Simulation summary

Al3In3SbP5 (Cm, no. 8) | LDA | energy of formation: -0.33 eV per atom
Ga4PNAs2 (Pm, no. 6) | PBE | density: 4.968 g/cm³ | mean distance to the nearest neighbour: 2.215 Å | lattice constant a: 6.599 Å | lattice constant b: 3.820 Å | lattice constant c: 6.652 Å | β of the conventional cell: 109.2 °
Al5Cu4Ir (P4/m, no. 83) | revPBE | density of states within about 0.4 eV of the Fermi level: 0.231 states/eV per atom
Cu3Ti-type SnCu3, (100) slab, 8.5 Å film | r2SCAN+rVV10 | density of states within about 0.2 eV of the Fermi level: 0.315 states/eV per atom